First-principles data

According to PBEsol, Ni at the Σ3 (111)[1-10] symmetric tilt grain boundary in bcc Mo (one solute atom per 0.69 nm²) (remark: the same calculation in r2SCAN missed its lab check) has a minimum segregation energy over all sites, relative to a substitutional site in bulk Mo (negative if bound) of -1.49 eV.